orthorhombic BaAl<sub>2</sub>S<sub>4</sub> in Fddd, orthorhombic | r2SCAN | magnetic moment: 0.00 μB per atom
orthorhombic TbCoNiSi<sub>6</sub> in Cmcm, orthorhombic | r2SCAN (remark: 4f moments left out) | magnetic moment: 0.00 μB per atom
trigonal YCuS<sub>2</sub> in P3m1, trigonal | r2SCAN | magnetic moment: 0.00 μB per atom
orthorhombic Na<sub>5</sub>PS<sub>4</sub>I<sub>2</sub> in Amm2, orthorhombic | r²SCAN+rVV10 | magnetic moment: 0.00 μB per atom
tetragonal Zr<sub>2</sub>RhIrBi<sub>2</sub> in I-42d, tetragonal | r²SCAN+rVV10 | magnetic moment: 0.00 μB per atom
cubic ordered Nb<sub>3</sub>Sn<sub>0.25</sub>Ge<sub>0.75</sub> in Fm-3, cubic | r2SCAN | magnetic moment: 0.00 μB per atom
rhombohedral CaC<sub>2</sub>O<sub>2</sub>N<sub>2</sub> in R3c, rhombohedral | HSE06 | magnetic moment: 0.00 μB per atom
KSnF3 in R3c | PBEsol | magnetic moment: 0.00 μB per atom